Calculated properties

- amorphous 1:3:6 indium-gallium-zinc oxide, Zn atom (bonded to 4 O; 3.37 Å from the defect) at interstitial H (charge -1; as H on metal; nearest metals Ga at 1.6 Å, Zn at 1.9 Å, Zn at 2.6 Å, Ga at 2.7 Å and Ga at 3.1 Å): LAK on r2SCAN geometries (remark: such values missed their lab check; a learned potential made the glass; usually not the lowest form at this charge) ⁶⁷Zn quadrupolar coupling constant C_Q 36.6 MHz